{"formula": "decomposition of surface-bound SiOH to surface-bound OH and silicon adatom on Ru(0001)", "xc": "optB88-vdW//rev-vdW-DF2", "remark": "not checked against measurements", "reaction energy relative to isolated adsorbed species, without coadsorbate interactions [eV]": 0.79}
{"formula": "reaction Mo(N(CH3)2)2* → Mo(CH3NCH2)(N(CH3)2)* + H* on Mo(110)", "xc": "r2SCAN+rVV10//rev-vdW-DF2", "remark": "this method puts whole depositions too far uphill", "reaction energy relative to isolated adsorbed species, without coadsorbate interactions [eV]": -0.88}
{"formula": "α-cristobalite SiO2(101) with 4.9 Q3 silanols (single Si-OH) per nm²", "case": "reaction O-H* + O-Hf(NEtMe)3* → (O)2Hf(NEtMe)2* + HNEtMe (later ligand exchange; following O-H* + Hf(NEtMe)4 → O-Hf(NEtMe)3* + HNEtMe; the grafted Hf is bonded to one O and one OH of the surface), surface supercell of 1.63 nm²", "xc": "HSE06-D3(BJ)//r2SCAN+rVV10", "remark": "not checked against measurements", "energy change of reaction, final state = separated products [eV]": -0.18, "reaction energy including product desorption, at the best site found [eV]": -0.35, "reaction energy to the adsorbed products, before desorption [eV]": -0.40, "desorption energy of the volatile product [eV]": 0.21}